Simulation summary

## orthorhombic intermetallic Ca₃Ir₂Zn₃(001) (No. 63), 22.2 Å film
PBEsol results
E_surf: 1.0 J/m^2

## tetragonal intermetallic Ti₃Ta₂NbRu₆ (No. 99)
r2SCAN+rVV10 results
electronic DOS in a window of about ±0.4 eV centered on the Fermi energy: 0.987 states/eV per atom

## hexagonal BaLaPt₈B₂ (barium lanthanum platinum boride) (No. 191), neutral Pt vacancy (6-fold site), 36-atom cell, from the pure elements
HSE06 results
remark: doubtful: it includes the strain energy of another functional's geometry
E_f: 0.7 eV

## CaCoNiGe2 (I-4m2), (100) surface, 4.0 Å film
PET-OMat-S (machine-learned potential) results
E_surf: 1.1 J/m^2

## CaBiO2Cl (P21/m)
LDA results
remark: doubtful: it includes the strain energy of another functional's geometry
heat of formation: -2.3 eV atom⁻¹

## 3R graphite (carbon)
LDA results
calculated gap between the highest occupied and lowest unoccupied levels: 0.000 eV

## tetragonal intermetallic La₂IrAu₃Ga₄ (No. 115)
HISS results
electronic DOS in a window of about ±0.4 eV centered on the Fermi energy: 0.403 states/eV per atom

## rhombohedral intermetallic Mg₄Pd₃Au (No. 166), neutral Pd antisite on the Au site, 32-atom cell, from the pure elements
GAM results
remark: doubtful: it includes the strain energy of another functional's geometry
E_f: -0.7 eV

## tetragonal intermetallic Ti₃TaRu₂(110) (No. 123), 6.5 Å film
SOGGA results
electronic DOS in a window of about ±0.2 eV centered on the Fermi energy: 0.841 states/eV per atom

## monoclinic BaW₂O₆ (barium tungsten oxide) (No. 12)
optB88-vdW results
remark: doubtful
calculated largest gap near E_F: 1.410 eV

## Zr2Ni3Sn2 (R3m), neutral Sn vacancy (7-fold site), 28-atom cell
r2SCAN+SOC results
electronic DOS in a window of about ±0.4 eV centered on the Fermi energy: 0.469 states/eV per atom

## trigonal SrMn₂F₆ (strontium manganese fluoride) (No. 162), (101̄1) surface, 3.5 Å film
PBEsol results
magnetization M: 1.1 μB/atom